First-principles data

Crystal & Case & Functional & Remark & Total ionisation cross section σ$_{ion}$ for 8 eV electrons [Å²] & Total ionisation cross section σ$_{ion}$ for 10 eV electrons [Å²] & Total ionisation cross section σ$_{ion}$ for 12 eV electrons [Å²] & Total ionisation cross section σ$_{ion}$ for 15 eV electrons [Å²] & Total ionisation cross section σ$_{ion}$ for 20 eV electrons [Å²] & Total ionisation cross section σ$_{ion}$ for 30 eV electrons [Å²] \\
\hline
gaseous AlH2(NH3) & name: amminedihydridoaluminium & binary-encounter-Bethe (BEB) theory on G0W0 levels//ωB97X-D3(BJ) & not checked against measurements & 0.472 & 1.08 & 1.91 & 3.24 & 5.00 & 7.09 \\
gaseous YH(tBu)2 & name: bis(tert-butyl)hydridoyttrium & binary-encounter-Bethe (BEB) theory on G0W0 levels//ωB97X-D3(BJ) & not checked against measurements & 0.258 & 1.64 & 3.16 & 6.52 & 13.4 & 22.6 \\
gaseous P(NEt2)2(OH) & name: bis(diethylamino)(hydroxy)phosphine & binary-encounter-Bethe (BEB) theory on G0W0 levels//ωB97X-D3(BJ) & not checked against measurements & 0.0865 & 0.759 & 1.75 & 5.06 & 12.6 & 23.7 \\
gaseous Mo(vtms)(CO)4 & name: tetracarbonyl(vinyltrimethylsilane)molybdenum & binary-encounter-Bethe (BEB) theory on Hartree-Fock orbitals with an ωB97M-V threshold & not checked against measurements; a structure keeps a stray imaginary mode & 0.121 & 1.07 & 2.17 & 4.30 & 9.98 & 19.9 \\
gaseous Ir(PH3) & name: (phosphine)iridium & binary-encounter-Bethe (BEB) theory on G0W0 levels//ωB97X-D3(BJ) & not checked against measurements & 0.205 & 1.72 & 3.24 & 5.40 & 8.58 & 12.2 \\
gaseous FeH & name: iron monohydride & binary-encounter-Bethe (BEB) theory on Hartree-Fock orbitals with an ωB97M-V threshold & not checked against measurements; Hartree-Fock's electronic state differs from DFT's, so it's rougher & 0.123 & 0.775 & 1.34 & 2.11 & 3.11 & 4.21 \\
gaseous P(NH2)(NHtBu)2 & name: aminobis(tert-butylamino)phosphine & binary-encounter-Bethe (BEB) theory on Hartree-Fock orbitals with an ωB97M-V threshold & not checked against measurements & 0.0259 & 0.546 & 1.36 & 3.74 & 10.3 & 20.4 \\
gaseous Pt(CO)3(SMe2) & name: tricarbonyl(dimethyl sulfide)platinum & binary-encounter-Bethe (BEB) theory on G0W0 levels//ωB97X-D3(BJ) & not checked against measurements & 0.0121 & 0.843 & 2.19 & 4.40 & 9.68 & 17.8 \\
gaseous Al(NEtMe2) & name: (ethyldimethylamine)aluminium & binary-encounter-Bethe (BEB) theory on G0W0 levels//ωB97X-D3(BJ) & not checked against measurements & 2.48 & 3.98 & 5.21 & 7.11 & 10.8 & 15.8 \\
gaseous HfMeCl & name: chloro(methyl)hafnium & binary-encounter-Bethe (BEB) theory on G0W0 levels//ωB97X-D3(BJ) & not checked against measurements & 0.347 & 1.13 & 1.99 & 3.94 & 6.94 & 10.4 \\
gaseous Ru(CO)2(NH3) & name: amminedicarbonylruthenium & binary-encounter-Bethe (BEB) theory on G0W0 levels//ωB97X-D3(BJ) & not checked against measurements & 0.482 & 1.73 & 2.96 & 4.67 & 8.03 & 12.8 \\
gaseous WS & name: tungsten monosulfide & binary-encounter-Bethe (BEB) theory on G0W0 levels//ωB97X-D3(BJ) & not checked against measurements; a ground state's spin is unsure & 0.222 & 1.13 & 2.37 & 4.52 & 7.05 & 9.76 \\